{"compound": "ZnSnO2", "space_group": "I4mm", "method": "LAK", "electron effective mass [m0]": 0.24}
{"compound": "ordered Ta0.8Nb0.2C", "space_group": "R-3m, no. 166", "system": "-1% uniaxial strain along [0001]", "method": "TPSS", "N(E) within ~0.2 eV of EF [states/eV per atom]": 0.350}
{"compound": "Sr2AuGaO4", "space_group": "P4/mmm, no. 123", "method": "DFT-PBE", "theoretical bandgap energy [eV]": 0.00}
{"compound": "CdZn2In2O6", "space_group": "R3m", "system": "-1.6% biaxial strain in the (11-20) plane", "method": "SevenNet-l3i5 (machine-learned potential)", "V/N [A^3/atom]": 13.8}
{"compound": "BaTi2HfO6", "space_group": "P4/mmm", "method": "DFT-PBEsol", "lattice constant a [Å]": 3.903, "cell parameter along the c axis [Å]": 7.652, "mass density [g/cm^3]": 7.229, "mean nearest-neighbor separation [Å]": 2.063}
{"compound": "AlAsO4 (aluminium arsenate)", "space_group": "P-42_1m, no. 113", "method": "DFT-HSE06", "theoretical bandgap energy [eV]": 3.57}
{"compound": "cubic lead hafnium oxide", "space_group": "Pm-3m, no. 221", "method": "DFT-r2SCAN", "remark": "doubtful", "harmonic mean of the directional hole effective masses [m0]": 0.497}
{"compound": "InTe (indium(II) telluride)", "system": "2D form, on the lattice of InSe", "method": "PBEsol+D3(BJ)", "electron affinity (EA) [eV]": 3.67}
{"compound": "NiAs-type titanium monoantimonide", "system": "started as P63/mmc", "method": "DFT-PBE", "N(E) within ~0.2 eV of EF [states/eV per atom]": 0.932, "average band velocity magnitude at EF [10⁵ m/s]": 2.436}
{"compound": "SrAl6HfO12", "space_group": "C2, no. 5", "system": "+1.5% biaxial strain in the (001) plane", "method": "SevenNet-l3i5+D3(BJ) (machine-learned potential)", "V/N [A^3/atom]": 12.2}
{"compound": "Sr2AlTaO6 (strontium aluminum tantalate)", "space_group": "R-3, no. 148", "method": "PBE0", "theoretical minimum vertical band gap [eV]": 5.935}
{"compound": "Mg2CdZnO4", "space_group": "R-3m, no. 166", "method": "RPBE", "formation energy per atom [eV per atom]": -1.87}
{"compound": "ZrS2", "system": "sheet, on the lattice of TaS2", "method": "DFT-PBEsol", "mean nearest-neighbor separation [Å]": 2.496, "vertical height h between the lowest and highest atoms [Å]": 3.183, "average distance from the Zr site to its 6 nearest neighbors [Å]": 2.496}
{"compound": "AgAlSSe", "space_group": "Cc", "system": "+1.5% biaxial strain in the (010) plane", "method": "HSE06@PBE", "theoretical bandgap energy [eV]": 2.46}
{"compound": "B1 yttrium monophosphide", "method": "DFT-PBE", "remark": "without LO-TO splitting", "highest-frequency Γ mode without LO–TO splitting [1/cm]": 239}
{"compound": "Ga6Te3Se2S", "system": "sheet, +3% biaxial strain in its plane", "method": "r2SCAN+D3(BJ)", "remark": "doubtful", "ionization energy [eV]": 5.85}
{"compound": "Y5ScTa2O14", "space_group": "C2/m, no. 12", "method": "DFT-PBEsol", "mass density [g/cm^3]": 6.416, "mean nearest-neighbor separation [Å]": 2.078, "lattice constant a [Å]": 7.236, "b lattice parameter [Å]": 10.47, "cell parameter along the c axis [Å]": 7.350, "conventional unit cell angle β [°]": 90.10}
{"compound": "ZnIn2Se2Te2", "space_group": "C2", "method": "SevenNet-l3i5 (machine-learned potential)", "min. optical phonon freq. at Γ (imag. as negative) [1/cm]": 51.76}
{"compound": "ordered Si0.5Ge0.25Sn0.25", "space_group": "P-4m2, no. 115", "system": "-0.5% biaxial strain in the (110) plane", "method": "DFT-r2SCAN", "V/N [A^3/atom]": 24.0}
{"compound": "WMoS2Se2", "system": "2D form, +0.8% uniaxial strain along a shortest lattice vector", "method": "DFT-r2SCAN", "remark": "without LO-TO splitting", "highest-frequency Γ mode without LO–TO splitting [1/cm]": 406}
{"compound": "Ta3CrSe8", "system": "2D form", "method": "DFT-PBEsol", "theoretical bandgap energy [eV]": 0.00}
{"compound": "ordered WSe0.25S1.75", "space_group": "Cm, no. 8", "system": "-0.8% biaxial strain in the (100) plane", "method": "PBE+D3(BJ)", "remark": "doubtful", "electron effective mass [m0]": 0.47}
{"compound": "LuAlS3", "space_group": "C2/m, no. 12", "method": "DFT-PBE", "V/N [A^3/atom]": 21.1}
{"compound": "cryolite-type Na3ScCl6", "system": "-1.6% biaxial strain in the (001) plane", "method": "AM05", "theoretical bandgap energy [eV]": 3.95}